Simulation summary

compound, space group, case, functional, remark, result
amorphous In-Ga-Zn-O (In:Ga:Zn = 1:4:1), -, "O atom (bonded to 2 In and 2 Ga; 3.36 Å from the defect) at an O vacancy (charge +2; the missing O was bonded to 3 In and 1 Ga; nearest metals In at 2.4 Å, In at 2.5 Å, In at 2.5 Å, Ga at 2.5 Å and Ga at 3.2 Å)", LAK on r2SCAN geometries, such values missed their lab check; a learned potential made the glass; includes a lasting rearrangement of the glass, C_Q(¹⁷O) -2.39 MHz
Mo2C, "Pbcn, No. 60", bismuth substituting for molybdenum, r2SCAN, not checked against measurements, solution energy of Bi relative to bulk Bi and bulk Mo 5.42 eV
hexagonal La2O3, -, "defect pair of strontium substituting for lanthanum and zirconium substituting for lanthanum, in its lowest form at each charge", HSE06, not checked against measurements, "minimum principal component of the elastic dipole tensor for q = 0 (positive = expansive) -7.9 eV; P2 (q = 0), elastic dipole tensor eigenvalue with P1 ≤ P2 ≤ P3 (positive for expansion) -3.6 eV; elastic dipole tensor, max. principal value (q = 0, > 0 for expansion) -1.7 eV"
"SiO2(101) (α-cristobalite, 4.9 single silanols/nm²)", -, "band of the C-O stretch of O bonded to C and Hf (mixed with the Hf-O stretch of O bonded to C and Hf; one mode per cell) at the reacting site after the step O-HfCl3* + tBuOH → O-HfCl2(OtBu)* + HCl (earlier: HfCl4 binds at O-H and loses Cl as HCl), 1.6 nm² cell", rev-vdW-DF2, the product may have lower forms, d_avg of the bonds involved in the stretching mode 1.463 Å